At the DFT (r2SCAN) level, SnSi6C2Ge5 (space group P1) shows a DOS within ~0.4 eV of E_F of 0.084 states/eV per atom. At the DFT (LDA) level, GaAl2B2P3N2 (space group Imm2) shows a DOS within ~0.4 eV of E_F of 0.093 states/eV per atom. According to r²SCAN+rVV10, Ge2SbSe3 (space group P21/m) has a DOS within ~0.4 eV of E_F of 0.199 states/eV per atom. At the MVS level, a neutral Ir vacancy (next to 5 Ir, 2 Nb and 6 Ti) in Ti5NbIr6 (space group Immm) (24-atom cell) shows a DOS within ~0.4 eV of E_F of 0.654 states/eV per atom. According to DFT-PBEsol, a Pd substitutional on Ag (PdAg) in ScAgGa (space group P-6m2) (with 8.33% palladium) has a DOS within ~0.4 eV of E_F of 0.616 states/eV per atom. At the r²SCAN+SOC level, the neutral Ca vacancy (VCa) in CaPt2ZnSi (space group P4/nmm) (30-atom host supercell) shows a DOS within ~0.4 eV of E_F of 0.419 states/eV per atom. According to DFT (r2SCAN), a Si substitutional on As (SiAs) (site 2 of 4) in Ga3Al4N3As4 (space group Imm2) (with 12.5% silicon) has a DOS within ~0.4 eV of E_F of 0.112 states/eV per atom. According to r²SCAN+SOC, a Rb substitutional on Ba (RbBa) (10-fold site) in Ba3AlO5 (space group I4/mcm) (1 out of 24) has a DOS within ~0.4 eV of E_F of 0.844 states/eV per atom.